formula & system & theory & remark & result \\
\hline
threefold-coordinated Si atom with one dangling bond and three O neighbours, near the interface between SiO2 and Si0.75Ge0.25(110) strained to the Si lattice & 4.3 Å into the amorphous SiO2 from interface 2, total charge 0, reaction: Si• + H2O → Si-OH + H & RPBE & one path at one site in one model; an end point may not be fully relaxed; not checked against measurements & energy of the initial state relative to the neutral dangling bond alone and H2O in the gas 0.58 eV; energy of the transition state relative to the neutral dangling bond alone and H2O in the gas 0.62 eV; energy of the final state relative to the neutral dangling bond alone and H2O in the gas 0.15 eV \\
a Si dangling bond (backed by three C) near the interface of Al2O3 on 4H-SiC(0001) & 0.8 Å into the 4H-SiC from interface 1, the Si face, (0001), of 4H-SiC against Al2O3, total charge 0, reaction: Si• + H2O → Si-OH + H & LC-ωPBE & one path at one site in one model; an end point may not be fully relaxed; not checked against measurements & energy of the initial state relative to the neutral dangling bond alone and H2O in the gas 0.05 eV \\
Si dangling-bond trap with three C back-bonds near the nitridated SiO2/4H-SiC interface on the polar faces & 0.7 Å into the 4H-SiC from interface 1, the Si face, (0001), of 4H-SiC against nitrided SiO2, total charge 0, reaction: Si• + H2O → Si-OH + H & r2SCAN+rVV10 & one path at one site in one model; the bonds that change differ from those named; not checked against measurements & energy of the initial state relative to the neutral dangling bond alone and H2O in the gas -0.43 eV; energy of the transition state relative to the neutral dangling bond alone and H2O in the gas 0.35 eV; energy of the final state relative to the neutral dangling bond alone and H2O in the gas -0.44 eV \\
Si dangling bond back-bonded to two Si and one O near the SiO2/Si(001) interface & 1.2 Å into the Si from interface 1, total charge 0, reaction: Si• + H2O → Si-OH + H & DFT-HSE06 & one path at one site in one model; the released atom ends up bonded, not free; an end point may not be fully relaxed; the path dips below its start; not checked against measurements & energy of the initial state relative to the neutral dangling bond alone and H2O in the gas -0.12 eV \\